Computed values

We ran optB88-vdW on VHf<sub>2</sub>S<sub>3</sub>Se<sub>3</sub> (space group P3m1) and found that its total magnetic moment per atom is 0.1 μ_B/atom.